Computed values

formula	symmetry	case	method	remark	result
adsorbed HI on Rh(111) bearing 1.3 preadsorbed 1,1,1,5,5,5-hexafluoroacetylacetonate (hfac) groups per nm²	-	1.57 nm² cell, hfac: hexafluoroacetylacetonate	rev-vdW-DF2	-	Bader net charge Q_ads 0.29 e; change in work function due to adsorption -0.33 eV; highest harmonic vibrational frequency of the adsorbate 1971 cm^-1
alpha-Al2O3	R-3c	Cr on Al's site, charge -2, spin 5/2, about C3 symmetry, nucleus: O with 3 Al at 1.78 to 1.87 Å, 2.5 Å from the atom with the most spin, mean of 3 alike	hybrid DFT (HSE06)	-	a_iso(¹⁷O) -9.07 MHz; anisotropic part b of the ¹⁷O hyperfine interaction (A∥ = a_iso + 2b) -1.12 MHz; ¹⁷O NQCC 3.10 MHz; EFG asymmetry parameter η 0.59; site spin magnetisation (Voronoi-cell integration) 0.047 electrons; net s-electron spin within the atom's projector augmented-wave sphere 0.005 electrons
α-quartz SiO2	P3221	Hf on Si's site next to interstitial F, net spin 0 μB at charge +1 and 1 μB at charge 0, in a metastable form at charge 0	HISS	it has rearranged away from the named sites; the same atoms are lower as another defect	offset ΔQ of the potential energy curve minima for charge states +1 and 0 19.50 amu^½ Å; ΔR_max between charge states +1 and 0 1.35 angstrom
amorphous indium-zinc oxide (5:1 In:Zn)	-	O atom (bonded to 4 In; 2.85 Å from the defect) at an O vacancy holding one H (charge +1; as H on metal; the missing O was bonded to 3 In; nearest metals In at 2.1 Å, In at 2.3 Å, In at 2.4 Å, Zn at 3.1 Å and In at 3.8 Å)	HSE06 on r2SCAN geometries	such values missed their lab check; a learned potential made the glass	C_Q(¹⁷O) 2.78 MHz
TiAlN2	I41/amd	Nb interstitial defect, an ordered alloy	optB86b-vdW on r2SCAN geometries	not checked against measurements; it pushes an atom of Al off its site	E_sol(Nb) vs. bulk Nb 8.30 eV
β-Si3N4(0001) with 6.0 NH2 and 6.0 NH per nm²	-	band of the wag of NH2 bonded to Hf and Si (the 3rd highest in wavenumber of 3 such; one mode per cell) at the reacting site after the step N-HfCl3* + N2H4 → N-HfCl2(NHNH2)* + HCl (earlier: HfCl4 binds at N-H and loses Cl as HCl), 1.5 nm² cell	DFT-PBEsol	such values missed their lab check in r2SCAN+rVV10; the product may have lower forms; less sure, as it couples to atoms that were held	ω_harm 719 cm^-1
Cl transfer from adsorbed SiClF to the Mo/Si-terminated tetragonal MoSi2(110) surface to give SiF* and Cl*	-	-	RPBE//rev-vdW-DF2	not checked against measurements	reaction energy for separately adsorbed reactants and products -0.21 eV
hydroxylated (-111) face of monoclinic-phase ZrO2 bearing 4.5 bridging OH groups per square nanometer	-	Hf atom (bonded to 3 N and 2 C, and to 2 O of the surface) of intact adsorbed HfCp(NMe2)3, coverage 0.75 per nm²	r2SCAN ΔSCF on r2SCAN+rVV10 geometries	not checked against measurements; partly dissociated, with a bond stretched by over 18%; at best metastable, as a reacted form is lower; a bond of the surface opens; less sure for a transition metal in a compound	Hf 4f7/2 core-level shift relative to Hf bonded to 3 N and 5 C in gas-phase HfCp(NMe2)3 0.21 eV; initial-state part of the Hf 4f7/2 shift (relative to Hf bonded to 3 N and 5 C in gaseous HfCp(NMe2)3) 1.24 eV; final-state (screening) part of the Hf 4f7/2 shift (relative to Hf bonded to 3 N and 5 C in gaseous HfCp(NMe2)3) -1.03 eV